At the CCSD(T)//PBE0-D3(BJ) level, the gas-phase reaction MoCp2H2 + NH3 → MoCp2H(NH2) + H2 (remark: not checked against measurements; the barrier from the reactants' complex may be much higher) shows an enthalpy of activation at 298 K (one step, relative to separated reactants) of 270.5 kJ mol⁻¹.
At the PW6B95-D3(BJ)//ωB97X-D3(BJ) level, the gas-phase reaction Si(CH3)3(NHSi(CH3)3) + Si(OH)3(Si(OH)3) → Si(CH3)3(Si(OH)3) + Si(CH3)3(NHSi(OH)3) (second reactant: a molecular model of an oxygen vacancy, which is an Si-Si bond; surface modeled: silica) (remark: not checked against measurements) shows a H(TS) − H(separated reactants) at 298 K on the singlet (S = 0) surface of 98.9 kJ mol⁻¹.
At the PBE0-D3(BJ) level, the gas-phase reaction AlMe2(NHtBu) → AlMe2(NH2) + Me2C=CH2 (remark: not checked against measurements) shows a one-step enthalpy of the transition state relative to the reactants at 298 K of 288.7 kJ mol⁻¹ and a ΔS‡ (298 K, 1 bar), one step of 4 J/(mol K).
According to CCSD(T)//PBE0-D3(BJ), the gas-phase reaction GaMe2(OiPr) + NH3 → GaMe(NH2)(OiPr) + CH4 (remark: not checked against measurements; the barrier from the reactants' complex may be much higher) has an enthalpy of activation at 298 K (one step, relative to separated reactants) of 91.0 kJ mol⁻¹.
According to PW6B95-D3(BJ)//ωB97X-D3(BJ), the gas-phase protolysis TiCl4 + H2O2 → Ti(OOH)Cl3 + HCl (remark: the same calculation in ωB97M-V missed its lab check on activation energies) has a H(TS) − H(separated reactants) at 298 K on the singlet (S = 0) surface of 25.6 kJ mol⁻¹.
At the PBE0-D3(BJ)//ωB97X-D3(BJ) level, the gas-phase protolysis BBr3 + HCl → BBr2Cl + HBr (remark: the same calculation in ωB97M-V missed its lab check on activation energies) shows a H(TS) − H(separated reactants) at 298 K on the singlet (S = 0) surface of 65.6 kJ mol⁻¹.
At the ωB97M-V//ωB97X-D3(BJ) level, the gas-phase abstraction Ir(EtCp)(chd) + H → Ir(cyclo[C(CH2CH2)CHCHCHCH])(chd) + H2 (chd: 1,3-cyclohexadiene) (remark: this method missed its lab check on activation energies) shows a ΔH‡(298 K) relative to separated reactants on the doublet surface of 39.2 kJ mol⁻¹.
According to r²SCAN-D4//ωB97X-D3(BJ), the gas-phase reaction Hf(CH3O)3Cp + Si(NH2)4 → Hf(NHSi(NH2)3)(CH3O)3 + CpH (second reactant: a molecular model of an amino group; surface modeled: silicon nitride) (remark: not checked against measurements; another of the model's groups binds in the highest saddle, which may lie too low) has a H(TS) − H(separated reactants) at 298 K on the singlet (S = 0) surface of 36.6 kJ mol⁻¹.
According to PW6B95-D3(BJ)//ωB97X-D3(BJ), the gas-phase reaction HfCpCl3 + SiH3OH → Hf(OSiH3)Cl3 + CpH (second reactant: a molecular model of a lone silanol, in its smallest model; surface modeled: silica) (remark: not checked against measurements) has a H(TS) − H(separated reactants) at 298 K on the singlet (S = 0) surface of 70.4 kJ mol⁻¹.
According to CCSD(T)//PBE0-D3(BJ), the gas-phase reaction TaF4(OEt) → TaF4(OH) + C2H4 (remark: not checked against measurements) has a one-step enthalpy of the transition state relative to the reactants at 298 K of 218.2 kJ mol⁻¹.
According to ωB97M(2)//PBE0-D3(BJ), the gas-phase reaction Al(NiPr2)3 → Al(NHiPr)(NiPr2)2 + propene (remark: not checked against measurements) has a one-step enthalpy of the transition state relative to the reactants at 298 K of 271.2 kJ mol⁻¹.
According to ωB97M(2)//PBE0-D3(BJ), the gas-phase reaction MoCp2H2 + NH3 → MoCpH2(NH2) + CpH (remark: not checked against measurements; the saddle lies below the separated products; the barrier from the reactants' complex may be much higher) has an enthalpy of activation at 298 K (one step, relative to separated reactants) of 217.2 kJ mol⁻¹.